Compound  System  Theory  Remark  Harm. freq. [1/cm]
a-SiO2 with 4.1 surface OH sites per nm²  band of the antisymmetric C-H stretch of CH3 bonded to N (the highest in wavenumber of 3 such; one mode per cell) at the reacting site before the step O-H* + (O)2Hf(NEtMe)2* → (O)3Hf(NEtMe)* + HNEtMe (earlier: Hf(NEtMe)4 binds at O-H and loses NEtMe as HNEtMe, then the grafted group loses NEtMe as HNEtMe to another O-H), in-plane cell area of 1.5 nm²  DFT (PBEsol)  such values missed their lab check in r2SCAN+rVV10; one small patch, and a learned potential made the glass  3033